Calculated properties

Within hybrid DFT (HSE06), interstitial Cr in zinc-blende GeSi (space group F-43m) (remark: a lower state may be missing; a less sure level; may be too deep; less sure for a partly filled d or f shell; this method missed its lab check) is found to have a (0/+1) charge transition level above the VBM of 1.06 eV and a (0/+1) charge transition level below the CBM of 0.03 eV.

Within RPBE//r2SCAN+rVV10, the removal of one surface atom as WF5(g) on initially clean W(110) after adsorption of 21.2 F atoms per nm² (0.85 nm² supercell) (remark: not checked against measurements; a rebuilt layer, which a real surface needn't reach; an upper bound) is found to have an E_rem, lowest value among the sites found, any ligands sourced from the surface of 0.91 eV.

Within r2SCAN-D4//ωB97X-D3(BJ), the capture of a free electron by vapor-phase Fe(OH)2 with dissociation to Fe(OH)⁻ + OH (remark: not checked against measurements) is found to have a thermochemical onset at 0 K of 3.33 eV.

Within ωB97M-V/SMD//B3LYP-D4, the aqueous cleavage of the Si-O bond of Si(OSiH3)2(CH3)-OSiH3 (a cluster model of a low-k organosilicate) by H2O2 (keeping its O-O bond) (explicit solvation by 3 further H2O, 1 mol dm⁻³ etchant, by an associative mechanism) (remark: this method missed its lab check) is found to have an electronic energy change on forming the reactant complex from the isolated reactants of -28.3 kJ/mol, an electronic energy change from the isolated reactants to the first TS (silicon–oxygen bond formation and 2 hydrogen transfers) of 38.6 kJ/mol, an electronic energy of the adduct intermediate relative to the separated reactants of 31.7 kJ/mol, an electronic energy of transition state 2, where the silicon–oxygen bond breaks and 2 hydrogen transfers occur, relative to infinitely separated reactants of 37.8 kJ/mol and an electronic energy of the product complex relative to the isolated reactants of -9.9 kJ/mol.

Within HSE06 on r2SCAN geometries, the 96 O atoms in amorphous InGaZnO4 (defect-free, quenched sample 8) (remark: such values missed their lab check; a learned potential made the glass) is found to have a mean absolute C_Q(¹⁷O) (all sites) of 3.77 MHz, a magnitude of the ¹⁷O quadrupole coupling constant C_Q averaged over the 48 atoms with 3 metal nearest neighbors of 4.80 MHz and a magnitude of the ¹⁷O quadrupole coupling constant C_Q averaged over the 47 atoms with 4 metal nearest neighbors of 2.66 MHz.

N on O's site next to interstitial H in Si2N2O (space group Cmc21) (charge +1, spin 1/2, about Cs symmetry, nucleus: N with 3 Si at 1.70 to 1.74 Å, 2.74 Å from the atom with the most spin, mean of 2 alike) was studied in hybrid DFT (HSE06), where its site-projected net spin of p character (PAW sphere) equals 0.036 electrons.

In on Al's site in α-Al2O3 (space group R-3c) (charge -2, In relaxed off the site, no free-carrier scattering, 1e20 defects/cm³) was studied in PBEsol (partly with r2SCAN force constants) + T-matrix and Boltzmann transport (remark: the same calculation in r2SCAN missed its lab check on dopants that give free carriers; the defect's scattering is probably a little low), where its mode-averaged phonon-defect scattering rate at 2 THz with only the interatomic force constants (IFCs) perturbed equals 1.7 ns⁻¹, its mode-averaged phonon-defect scattering rate at 3 THz with only the interatomic force constants (IFCs) perturbed equals 8.1 ns⁻¹, its mode-averaged phonon-defect scattering rate at 4 THz with only the interatomic force constants (IFCs) perturbed equals 26 ns⁻¹, its mode-averaged phonon-defect scattering rate at 6 THz with only the interatomic force constants (IFCs) perturbed equals 260 ns⁻¹, its mode-averaged phonon-defect scattering rate at 8 THz with only the interatomic force constants (IFCs) perturbed equals 200 ns⁻¹ and its mode-averaged phonon-defect scattering rate at 12 THz with only the interatomic force constants (IFCs) perturbed equals 260 ns⁻¹.

PCl3⁺ formation from gas-phase POCl3 (e⁻ + POCl3 → PCl3⁺ + O + 2e⁻) was studied in PBE0-D3(BJ)//ωB97X-D3(BJ) (remark: not checked against measurements), where its thermochemical onset at 0 K equals 14.76 eV.

Within rev-vdW-DF2, the surface step C2H2* + O* → CHC* + OH* on the (111) face of nickel (remark: this method missed its lab check) is found to have an E_TS − E_IS, with the reactants adsorbed separately as the initial state of 1.58 eV.

Within rev-vdW-DF2, the decomposition of surface-bound HCOOH to surface-bound HCOO and H on Ir(111) with 11.6 coadsorbed F atoms per nm² (supercell area of 1.03 nm²) (remark: not checked against measurements) is found to have a reaction energy at infinite separation of the adsorbed species of -0.12 eV.

the gas-phase reaction SiMe2Cl2 + H2O → SiMe2Cl(OH) + HCl was studied in r2SCAN-D4//PBE0-D3(BJ), where its enthalpy change of the reaction at 298 K equals -5.0 kJ/mol.

An O atom (bonded to 1 In, 1 Ga and 2 Zn at 1.87 to 2.21 Å) in amorphous 2:1:2 indium-gallium-zinc oxide (no defects, quench #2) was studied in DFT (r2SCAN) (remark: such values missed their lab check; a learned potential made the glass), where its C_Q(¹⁷O) equals 2.68 MHz and its EFG asymmetry parameter η equals 0.85.

Within rev-vdW-DF2, NO2 adsorbed on bare Cu(111) (coverage 1.14 per nm², intact) (remark: the same calculation in r2SCAN+rVV10 missed its lab check) is found to have an adsorption energy, negative when adsorption is favourable of -1.60 eV.

An oxygen–zinc divacancy (Va_O–Va_Zn) in wurtzite ZnO (space group P63mc) (net charge 0 e) was studied in DFT (r2SCAN), where its average Bader charge of 2 O atoms 2.6 Å from the defect center equals -1.24 e, its net atomic charge from Bader analysis for one O atom 2.7 Å from the center of the defect equals -1.24 e, its average Bader charge of 3 Zn atoms 2.9 Å from the defect center equals 1.21 e, its net atomic charge from Bader analysis for one Zn atom 3.1 Å from the center of the defect equals 1.28 e, its average Bader charge of 2 Zn atoms 3.3 Å from the defect center equals 1.27 e and its net atomic charge from Bader analysis for one Zn atom 3.4 Å from the center of the defect equals 1.27 e.

gaseous MoO2(SiCl3)Br was studied in ωB97X-D3(BJ) (remark: a species has a lower, rearranged form), where its permanent dipole moment equals 1.32 D.

Within rev-vdW-DF2//r2SCAN+rVV10, the reaction Co* + 2 Cl* → CoCl2(g) at the added Co atom (originally bonded to 4 Cl) on CoCl2(10-14) with one added CoCl2 unit (1.49 nm² cell) (remark: not checked against measurements) is found to have an etch product desorption energy of 1.27 eV.

Within ωB97M(2)//PBE0-D3(BJ), the gas-phase reaction Ga(OEt)3 + HF → GaF(OEt)2 + EtOH (remark: not checked against measurements) is found to have an enthalpy change of the reaction at 298 K of -22.3 kJ/mol.

Within r2SCAN+rVV10, an isolated slab with 2 metal-atom layers built from bulk P42/nmc Hf0.5Zr0.5O2 in the (101) orientation (pristine surface, alternating planes of hafnium and zirconium, indexed using lattice parameters 3.6, 3.6 and 5.2 Å) (remark: not checked against measurements) is found to have a mean cation q_Bader (cation layer 1 from the higher-E_vac face) of 2.67 e and a mean cation q_Bader (cation layer 2 from the higher-E_vac face) of 2.67 e.

an isolated Ru adatom on Ru(0001) with 0.25 ML of Mg substituted into the surface layer was studied in DFT-PBEsol (remark: the added element's arrangement is assumed), where its minimum adatom–Ru distance in the ground-state adsorption geometry equals 2.36 Å, its adatom height at the lowest-energy site, relative to the outermost atom of the clean surface equals 1.00 Å, its Bader charge in the ground-state adsorption site equals -0.36 e and its abs(m_s) of the adatom from Hirshfeld partitioning, lowest-energy adsorption site equals 0.00 Bohr magnetons.

Within DFT (r2SCAN), a Ga atom (bonded to 4 O; 3.61 Å from the defect) at an O vacancy holding two H (charge 0; as two H on metals; the missing O was bonded to 4 In; nearest metals In at 2.1 Å, In at 2.2 Å, In at 2.6 Å, In at 2.6 Å and In at 3.3 Å) in amorphous In-Ga-Zn oxide (In:Ga:Zn = 4:2:3) (remark: not checked against measurements; a learned potential made the glass; with the core hole its sign may differ) is found to have a Ga 1s binding energy shift without final-state effects, relative to the Ga average in the defect-free film of 0.04 eV and an initial-state chemical shift of the Ga 1s XPS binding energy from the same atom's defect-free value of -0.01 eV.

Within ωB97M-V without VV10//ωB97X-D3(BJ), gaseous MoF2Cl3 (name: trichlorodifluoromolybdenum) is found to have a total dipole moment of 0.25 D.

Within ωB97M-V//ωB97X-D3(BJ), the gas-phase dissociation Rh(CO)(PMe3)⁺ → Rh(CO)⁺ + PMe3 (remark: not checked against measurements) is found to have an E_diss at 0 K of 3.22 eV.

the gas-phase ion-pair formation e⁻ + AsN → As⁻ + N⁺ + e⁻ (parent molecule: arsenic mononitride) was studied in B2GP-PLYP-D3(BJ)//ωB97X-D3(BJ) (remark: not checked against measurements), where its thermochemical onset at 0 K equals 18.67 eV.

Within r2SCAN+rVV10 with HSE06 band edges, a Cd substitutional on W in 2H-WS2 (under the most favourable growth conditions for the dopant, Δμ_Cd = -1.57 eV and Δμ_W = -2.74 eV relative to the elemental phases) (remark: the defect may not keep this charge in a larger cell; not checked against measurements) is found to have a formation energy at the VBM for charge state +1 of 4.88 eV.